Computed values

With B3LYP-D4/C-PCM, we obtain for the third transition state in the aqueous cleavage of the Al-O bond of Al(OH)2(H2O)-OSi(OH)3 (a cluster model of a silicate of Al) by NH2OH (by its O) (3 further explicit waters, etchant at 1 mol/L, a path on which the metal first binds the new group; at this point: Al-O breaks) an Al–O_LG distance (LG: leaving group) of 2.547 Å and an absolute value of the imaginary frequency of 70 cm-1.
With B3LYP-D4/C-PCM, we obtain for the first transition state in the aqueous cleavage of the Al-O bond of Al(OH)F(H2O)-OAl(OH)2(H2O) (a cluster model of Al2O3) by H2O2 (keeping its O-O bond) (3 further explicit waters, etchant at 1 mol/L, a path on which the metal first binds the new group; at this point: Al-O forms) an Al–O_LG distance (LG: leaving group) of 1.895 Å, an absolute value of the imaginary frequency of 62 cm-1, an incipient Al–O bond length of 2.573 Å and an angle of the bond being formed to the leaving-group bond of 82 °.
Calculations on the product complex of the gas-phase ligand exchange Cu(P(CH3)3)(acac) + AlH3 → CuH(P(CH3)3) + AlH2(acac) (singlet; acac: acetylacetonate) with ωB97X-D3(BJ) yield a r_Al–O (bond formed during the reaction) of 1.85 Å and a Mayer bond order for the aluminum–oxygen bond established in the course of the reaction of 1.28.
Calculations on an intermediate species in the vapor-phase ligand exchange of Hf(CH$_3$O)$_4$ with Al(CH$_3$)$_3$ producing Hf(CH$_3$O)$_3$(CH$_3$) and Al(CH$_3$O)(CH$_3$)$_2$ (on the singlet surface, new bonds made with the old ones still present) with ωB97X-D3(BJ) yield a r_Al–O (bond formed during the reaction) of 1.86 Å and a Mayer bond order for the aluminum–oxygen bond established in the course of the reaction of 0.53.